Calculated properties

a mean-field microkinetic model on optB88-vdW//rev-vdW-DF2 (worse than guessing on published processes) gives thermal ALD of NiAl on Al/Ni-terminated NiAl(110) from Ni(iPr-amd)2, then Al(N(CH3)2)3, then H2 (doses: 10 Pa for 2 s then 100 Pa for 10 s then 100 Pa for 10 s, with 5 s purges, iPr-amd: N,N'-diisopropylacetamidinate) (remark: this model missed its lab check; the precursor already loosens a ligand as it lands; the model has no sink for the precursor's carbon, so any that stays limits growth; growth, off the film's composition, with solid AlN favoured; the amount may depend on the film's assumed reach; the co-reactant alone keeps depositing its own metal; the cycles swing, perhaps falsely, and their mean is taken) a net Al deposition per ALD cycle at 300 °C of 13 atoms/nm² and a net Ni deposition per ALD cycle at 300 °C of 5.0 atoms/nm².
r²SCAN+rVV10 on rev-vdW-DF2 geometries predicts that an ordered monolayer of the phosphonic acid C6H7O3P (R-PO(OH)2 → RPO3H* + ½ H2, R = phenyl) on clean W(110) single-crystal surface (Γ = 4.04 molecules nm⁻², 2/cell) (remark: not checked against measurements; a ring has leant over, and binds through its carbons; a proton has passed between the heads, so the equation gives their average form) has a ΔE$_{rxn}$ per molecule (vs uncoated surface + gas, negative if favourable) of -3.52 eV.
harmonic transition-state theory on RPBE//rev-vdW-DF2 predicts that the reaction Mo(C6H6)* + O* → Mo* + cyclo[CH(O)CHCHCHCHCH]* on Mo(321) (remark: the barrier may be far too high, as the path may not begin at the reactant's lowest pose; the path's real top is probably higher; only an estimate, as no saddle converged) has a 300 °C reverse rate constant per site at unit coverages, log10(k/s⁻¹) of 5.2.
r²SCAN molecular dynamics predicts that the recoil ejection of AlCl from the surface of clean Al(111) + 1.2 Cl/nm² (kick along the outward normal to the group fragment of 1 Al and 1 Cl as a whole, which has 6 Al-Al bonds to the surface and whose Al lies 2.18 Å below the highest atom, 0.83 nm² cell at 0 K, one trajectory after a recoil of 2.819 eV) has a greatest force pulling the fragment of 1 Al and 1 Cl back of 1.48 eV/Å, a rise of the fragment of 1 Al and 1 Cl at the greatest force of 1.55 Å, an angle of its flight from the normal (as the fragment of 1 Al and 1 Cl comes clear) of 2 degrees, a kinetic energy of its lateral motion (as the fragment of 1 Al and 1 Cl comes clear) of 0.00 eV, a kinetic energy of its rotation and vibration (as the fragment of 1 Al and 1 Cl comes clear) of 0.01 eV and a kinetic energy of the slab (as the fragment of 1 Al and 1 Cl comes clear) of 0.11 eV.
HSE06-D3(BJ)//r²SCAN+rVV10 with a ωB97M-V cluster correction predicts that the etch step (*Ge)(*GeH)2GeF + HF(g) + HF(g) → (*GeH)2GeF2 + *GeH + HF(g) (HF breaking the Ge-Ge back bond, with a second HF as the proton's relay) on H/Ge(110) at a coverage of one H on every top-layer Ge atom (in-plane cell area of 1.36 nm²) (remark: r2SCAN+rVV10 missed its lab check on barriers; the relay never takes the proton) has a forward barrier from the adsorbed state of 2.04 eV, a barrier height relative to the separated reactants of 1.21 eV and a reverse activation energy relative to the adsorbed products of 1.58 eV.
r²SCAN ΔSCF predicts that a Ga atom (neighbours O at 1.87, 1.87 and 1.87 Å; H at 1.52 Å; nearest metal Ga at 2.94 Å; 1.52 Å from the defect) at an O vacancy holding one H (charge -1; as H on metal; the missing O was bonded to 3 Ga; nearest metals Ga at 1.6 Å, Ga at 1.9 Å, Ga at 2.1 Å, Ga at 3.2 Å and Ga at 3.4 Å) in amorphous Ga2O3 (remark: not checked against measurements; a learned potential made the glass; metals trap two of the electrons; without the cell's charged background, about 0.2 eV higher per unit of positive charge) has a Ga 2p binding energy relative to the average for gallium in the defect-free film of -0.26 eV.
HSE06 on r²SCAN+rVV10 geometries predicts that rs-GaN with 4.17 cation% Li and 8.33 cation% Si (no applied stress, one SQS realization with cell contents Ga$_{42}$Si$_4$Li$_2$N$_{48}$) (remark: this method missed its lab check) has a calculated electronic band gap (counting any defect levels) of 2.01 eV.
HSE06 hybrid DFT gives an O atom (bonded to 2 Si at 1.72 to 1.77 Å and 1 Hf at 2.49 Å; 2.3 Å from the defect's centre; 0.6 Å into the amorphous HfO2 from the interface) at an O vacancy (charge 0; 1.0 Å into the amorphous HfO2 from the interface) in a stack of HfO2 on Si(001) (remark: one small model of the interface) a ground-state intrinsic atomic orbital charge q$_{IAO}$ of O of -0.85 e.
HSE06 on r²SCAN geometries predicts that an O atom (bonded to 4 Zn; 2.65 Å from the defect) at interstitial H (charge -1; as a hydroxyl; nearest metals Zn at 2.4 Å, Zn at 2.4 Å, Zn at 2.6 Å, Zn at 2.8 Å and In at 2.9 Å) in a-InZnO (In:Zn = 1:5) (remark: such values missed their lab check; a learned potential made the glass; it may ionize in a larger cell; metals trap two of the electrons, and in HSE06 such forms are almost never as stable as charge +1) has a ¹⁷O C_Q of -3.35 MHz.
r²SCAN ΔSCF on r²SCAN+rVV10 geometries predicts that an O atom (in C7H12NOZr; bonded to H and Zr, and to Hf of the surface) of the adsorbed product of the step O-Zr(C5H5)(NMe2)2* + H2O → O-Zr(C5H5)(NMe2)(OH)* + HNMe2 (earlier: ZrCp(NMe2)3 binds at O-H and loses NMe2 as HNMe2) on hydroxylated monoclinic HfO2(-111), with 2.3 terminal OH and 2.3 bridging OH per nm² (coverage 0.76 per nm²) (remark: not checked against measurements; the product may have lower forms) has an O 1s binding energy shift relative to O bonded to 2 H in gas-phase H$_2$O of -2.72 eV, a ΔBE_initial(O 1s) vs. O bonded to 2 H in H$_2$O(g) of 0.63 eV and a final-state term of ΔBE(O 1s) vs. gas-phase H$_2$O (reference O bonded to 2 H) of -3.35 eV.
LAK on r²SCAN geometries gives an H atom (neighbours Ga at 1.62 Å (which has 3 O), Zn at 1.97 Å (3 O); nearest O at 2.76 and 2.85 Å) at an O vacancy holding one H (charge 0; as H on metal; the missing O was bonded to 1 Ga and 3 Zn; nearest metals Ga at 2.0 Å, Zn at 2.0 Å, Zn at 2.3 Å, Zn at 2.4 Å and Ga at 3.6 Å) in amorphous Ga-Zn oxide (Ga:Zn = 1:2) (remark: not checked against measurements; a learned potential made the glass; this form is never the stable one in HSE06) an isotropic ¹H HFCC of 40.5 MHz, a smallest-magnitude principal value of the ¹H hyperfine tensor of 37.3 MHz, an intermediate-magnitude principal value of the ¹H hyperfine tensor of 38.5 MHz and a ¹H A-tensor principal value (largest by absolute value) of 45.8 MHz.
r²SCAN+rVV10 gives a zero-bias MIM junction of FE HfO$_2$(111) (Pca2_1) with Ru(0001) on both sides (6 cation planes thick, hcp Ru strained to fit the film, abrupt single-domain model, polarization counted from cubic fluorite, with 1/2 N added for each outermost cation at its top interface, polarized away from the top interface) (remark: not checked against measurements) a normalized out-of-plane polarization P/P$_{bulk}$ in the middle of the film of 94 %.
r²SCAN ΔSCF on r²SCAN+rVV10 geometries predicts that an F atom (in F5W; bonded to W; F-W 1.86 Å; one of 4 alike) of the adsorbed product of the step S-H* + WF6 → S-WF5* + HF on zinc-blende ZnS(110), with one H2S for each top Zn, a third of them split into SH and H (coverage 0.82 per nm²) (remark: its lab check passed, but had no case like this; the surface is metastable, as it has a lower form; the product may have lower forms; less sure, as electrons probably drifted into a level that the hole pulls down) has a F 1s BE (vs. E$_{vac}$ of the adsorbate-free surface, one-point calibration to experiment) of 689.99 eV.
r2SCAN meta-GGA predicts that Cl trapped at a vacancy of O in RuO2 [P42/mnm] (Cl next to 3 Ru and 5 O) (remark: run without spin, though r2SCAN would give the crystal moments; rough, from a coarse k-mesh) has a relaxation volume of 10.0 Å³.
RPBE//rev-vdW-DF2 gives atomic carbon adsorbed as a layer on Ir(100) (A = 1.19 nm²) (remark: the surface itself rearranges; lies above a mixture of thinner and denser layers in rev-vdW-DF2) an average formation energy per adsorbate at a coverage of 8.4 nm⁻², relative to gas-phase CH$_4$ and H$_2$ of 1.69 eV and an average formation energy per adsorbate at a coverage of 11.8 nm⁻², relative to gas-phase CH$_4$ and H$_2$ of 2.06 eV.
HSE06 on r²SCAN geometries predicts that an additional molybdenum atom in the amorphous GeS$_2$ matrix (E$_F$ at midgap) (remark: not checked against measurements; a learned potential made the glass; no lower charge was tried; the guest binds to a flaw of the glass in some cells) has a lowest-energy charge state of 0.00 e.
rev-vdW-DF2 predicts that the reaction Al(C2H5)3* → Al(C2H5)2* + C2H5* on Al/Sc-terminated Al3Sc(111) precovered with 6.9 Cl per nm² (1.16 nm² cell) (remark: this method missed its lab check on clean surfaces' barriers; the layer rearranges into a higher form than its reference, and a lower one may exist; it binds differently on the clean surface) has a transition-state destabilization relative to the clean surface, both energies referenced to the gas (positive = less stable) of 0.85 eV.
r²SCAN-D4//ωB97X-D3(BJ) gives the gas-phase dissociation Co(MeCp)(C4H6) → Co(C4H6) + MeCp (ligand: butadiene) (remark: not checked against measurements; the double hybrid and the other functionals disagree; a ground state's spin is unsure) a 0 K bond dissociation energy of 4.19 eV.
ωB97M-V//r²SCAN+rVV10 predicts that the reaction Cu(CNCH3)2* + Cl* → Cu vacancy + CuCl(CNCH3)2(g) at a top Cu atom (originally bonded to 3 Cl) on (110) surface of CuCl (cell area 1.60 nm²) (remark: not checked against measurements; the whole slab distorted, so it may not be the real surface) has an etch product desorption energy of 2.11 eV.
HSE06 on r²SCAN geometries gives an H atom (neighbours Zn at 1.61 Å (which has 3 O), Zn at 1.67 Å (3 O); nearest O at 2.67 and 2.82 Å) at an O vacancy holding two H (charge 0; as two H on metals; the missing O was bonded to 2 Ga and 1 Zn; nearest metals Ga at 1.7 Å, Ga at 2.9 Å, Ga at 3.1 Å, Zn at 3.6 Å and Ga at 3.7 Å) in a-GaZnO (Ga:Zn = 1:1) (remark: such values missed their lab check, which had only other elements; a learned potential made the glass; includes a lasting rearrangement of the glass; the sign means little, as η is near 1) an electric quadrupole coupling constant C_Q of the ²H nucleus of -0.050 MHz and a η (EFG) of 0.97.
HSE06 at r²SCAN's lattice gives a complex of H in an interstitial position and H in an interstitial position (H$_\text{i}$–H$_\text{i}$) in rhombohedral lanthanum aluminate [#167] (q = +2, point group C$_i$) a length of the 2nd shortest H–O bond at the defect center of 0.974 Å, a H···O separation between the other hydrogen of the defect's pair and the closest acceptor it faces of 1.832 Å, a smallest bond length r(H–O) at the defect centre of 0.974 Å and a r(H···O) (one H of the defect's pair, nearest acceptor it faces) of 1.829 Å.
B3LYP-D4/C-PCM predicts that the first transition state in the aqueous cleavage of the Si-O bond of SiF-O at a corner of the cube Si8O12, whose other corners bear H (a cluster model of SiO2) by water (3 further explicit waters, in pure water, associative path; at this point: Si-O forms) has a silicon–oxygen separation along the bond to the leaving group of 1.628 Å, a Si···O distance for the bond being formed of 2.244 Å and an angle between the forming bond and the leaving-group bond of 80 degrees.
r²SCAN+rVV10 predicts that a zero-bias junction of FE ZrO$_2$(001) (Pca2_1) with Ti-terminated TiN(111) on both sides (8 cation planes thick, rock-salt TiN strained to fit the film, abrupt single-domain model, polarization counted from cubic fluorite, with 1 O removed for each outermost cation at its top interface, polarized toward the top interface, at the interface that the polarization points away from) (remark: not checked against measurements; the film became distorted at an interface) has an interface distance d from the film's terminal cations to the electrode's first atomic layer of 2.77 Å, a buckling Δz of the first electrode plane of 0.17 Å, a total Bader charge in the interface-side half of the electrode slab of 5.96 e/nm², a mean Bader charge q$_{Bader}$ of the film's outermost O of -1.41 e and a largest outward offset of the film's O from its terminal cation layer of 1.62 Å.
binary-encounter-Bethe (BEB) theory on G0W0 levels//ωB97X-D3(BJ) predicts that gaseous Si(OH)3(OMe) (name: trihydroxy(methoxy)silane) (remark: this method missed its lab check) has a peak total electron-impact ionisation cross-section of 13.1 Å².
GGA-PBEsol gives the band of the wag of NH2 bonded to two Ru (2 modes per cell) at the reacting site after the step N2H4 → NH2* + NH2* (N2H4 dissociates at its N-N bond) on bare Ru(0001) (1.0 nm² cell) (remark: not checked against measurements; the product may have lower forms) a per-cell infrared absorption intensity for light polarized normal to the surface of 0.0 km/mol.
r2SCAN meta-GGA gives Cl interstitial in a stack of monoclinic HfO$_2$(001) between two Ti$_3$AlC(001) electrodes (d = 1.9 Å from the electrode's outermost plane, interface 1, 7.5×10¹³ cm^-2) (remark: one site in one model; not checked against measurements) a formation energy at the Fermi energy of the electrode, using the Cl$_2$ molecule as the chemical potential reference of -1.33 eV.
optB88-vdW//rev-vdW-DF2 gives NH$_3$* → NH$_2$* + H*, Al/Cu-terminated θ-CuAl$_2$(101) (remark: not checked against measurements) a reaction energy at infinite separation of the adsorbed species of -0.38 eV.
r²SCAN on r²SCAN+rVV10 geometries gives intact adsorbed HfCl4 on clean anatase TiO$_2$(101) (areal coverage of 0.86 per square nanometer) a ΔE$_{vac}$ (adsorbate-covered minus adsorbate-free surface) of 0.91 eV.
rev-vdW-DF2//r²SCAN+rVV10 predicts that the reaction Sn* + 4 F* + 2 CF3COOH(g) → Sn vacancy + SnF2(CF3COO)2(g) + 2 HF(g) at a top Sn atom (originally bonded to 6 F) on (001) surface of SnF$_4$ (cell area 1.65 nm²) (remark: r2SCAN+rVV10 missed its lab check on which materials etch) has a net reaction energy per atom removed of 3.05 eV.
LAK on r²SCAN geometries gives an O atom (bonded to 1 In, 1 Ga and 1 Zn; to 2 In, 1 Ga and 1 Zn without the defect; 3.68 Å from the defect) at interstitial H (charge -1; as a hydroxyl; nearest metals Zn at 2.5 Å, Ga at 2.5 Å, Ga at 2.6 Å, Zn at 2.9 Å and Ga at 3.1 Å) in amorphous In-Ga-Zn-O (In:Ga:Zn = 1:2:1) (remark: such values missed their lab check; a learned potential made the glass; it may ionize in a larger cell; metals trap two of the electrons, and in HSE06 such forms are almost never as stable as charge +1; includes a lasting rearrangement of the glass) a ¹⁷O C_Q of 5.56 MHz.
HSE06 hybrid DFT gives a regular Si-Si bond with added NH near the interface of SiO2 on relaxed Si0.25Ge0.75(001) (0.7 Å into the Si0.25Ge0.75 from interface 2) (remark: one site in one model; its rebonding leaves an atom further out short of a bond; this method missed its lab check) an isotropic 29Si hyperfine splitting constant of the atom bearing the most spin density, in the -1 charge state of -430.5 MHz.
r²SCAN+rVV10 predicts that the etch step (*O)SiF3 + H(g) → *O• + SiHF3(g) (H• breaking the last Si-O back bond, from the Si side; once the site has reacted with 1 HF) on fluorine-terminated (0001) surface of α-quartz SiO$_2$ (9.7 F atoms per nm²) (in-plane cell area of 1.44 nm²) has a ZPE correction to the activation energy from the adsorbed state of 0.10 eV, a ΔE$_{ZPE}$ of the transition state vs. separated reactants of 0.13 eV, a zero-point energy correction to the adsorption energy prior to reaction of 0.03 eV and a zero-point correction ΔE$_{ZPE}$ to the energy of reaction from isolated reactants to isolated products of 0.14 eV.